Simulation summary

At the DD-PBE0 on HSE06 geometries level, C on O's site next to C on O's site in α-quartz SiO2 (P3221) (charge -1, spin 1/2, about C1 symmetry, nucleus: O with 2 Si at 1.60 to 1.64 Å, 2.86 Å from the atom with the most spin) shows an isotropic ¹⁷O hyperfine coupling a of -10.6 MHz, an axial ¹⁷O hyperfine coupling b (A∥ = a + 2b) of -1.68 MHz, a quadrupole coupling eQVzz/h of ¹⁷O of -5.22 MHz and a net spin on the atom (in its Voronoi cell) of 0.012 electrons.
At the DD-PBE0 on HSE06 geometries level, Ru on Hf's site in monoclinic HfO2 (P21/c) (charge +1, spin 3/2, about C1 symmetry, nucleus: O with 1 Ru at 1.87 Å and 2 Hf at 2.13 to 2.20 Å, 1.87 Å from the atom with the most spin) shows an isotropic ¹⁷O hyperfine coupling a of -5.64 MHz, an axial ¹⁷O hyperfine coupling b (A∥ = a + 2b) of 6.75 MHz, a quadrupole coupling eQVzz/h of ¹⁷O of -4.76 MHz and a net spin on the atom (in its Voronoi cell) of 0.213 electrons.